DFT results

| Formula | Symmetry | Method | Incompressibility [GPa] |
|---|---|---|---|
| Sr3WO6 | R-3c | r²SCAN | 96 |